According to DFT (r2SCAN), Ag$_3$(PF$_6$)Cl$_2$ in C2/m has an electron DOS effective mass of 0.54 m_e, a 300 K effective density of conduction-band states N$_C$ of 1e+19 per cm³, an E$_{CB2}$ − E$_{CB1}$ of 2.42 eV, a hole effective mass m$_p$* of 1.4 m_e, a valence-band density-of-states effective mass of 1.6 m_e and an effective density of states in the valence band at 300 K of 4.9e+19 per cm³.
At the r2SCAN+rVV10 level, C14H30CuN8O2S2 in P-1 shows a Cu 3d orbital occupancy per atom of 9.4, a normalized first moment of the occupied Cu 3d projected density of states about the VBM of -2.71 eV, a C 2p orbital occupancy per atom of 2.7, a normalized first moment of the occupied C 2p projected density of states about the VBM of -6.14 eV, an O 2p orbital occupancy per atom of 4.6 and a normalized first moment of the occupied O 2p projected density of states about the VBM of -4.38 eV.
At the DFT (r2SCAN) level, ordered FeIr$_2$Ga$_{0.5}$Al$_{0.5}$ in P4/mmm shows a magnetic moment of 1.1 Bohr magnetons per atom.
According to r2SCAN+U, CaFeP$_2$O$_7$ in P$\bar{1}$ has an elastic stiffness constant C$_{24}$ of -5.4 GPa, an elastic stiffness constant C$_{25}$ of 6.0 GPa, an elastic stiffness constant C$_{26}$ of -2.1 GPa, an elastic stiffness constant C$_{34}$ of -3.1 GPa, an elastic stiffness constant C$_{35}$ of -13.8 GPa and an elastic stiffness constant C$_{36}$ of -8.5 GPa.
At the r2SCAN+SOC level, Rb$_2$UZrO$_6$ in Fm$\bar{3}$m shows an energy separation of the spin-split valence bands of 0.00 meV, a VB spin-splitting coefficient α of 0.00 eV Å, a conduction band spin-splitting energy of 0.00 meV and a SOC-induced spin-splitting parameter α (conduction band) of 0.00 eV Å.
At the DFT (r2SCAN) level, Hf$_2$CoCu in Fm$\bar{3}$m shows a L* of 74, an a* value of 4, a b* value of 5 and a colour coordinate C* (CIELAB) of 7.
According to r2SCAN+rVV10, V4SiTe8 in F-43m has a volume of 26 Å³ per atom.
At the r2SCAN+rVV10 level, K$_3$NdY$_2$Se$_6$ in C2/m (remark: 4f levels left out) shows a calculated band-gap energy of 2.2 eV.